DFT results

Compound  Symmetry  System  Theory  HSE06 independent-particle refractive index in the long-wavelength limit  Long-wavelength birefringence in the independent-particle approximation with HSE06 bands
O7 S2 Ti3 Y2  Cmc21  wavelength: 500  HSE06 with independent particles, at long wavelengths  2.23  0.074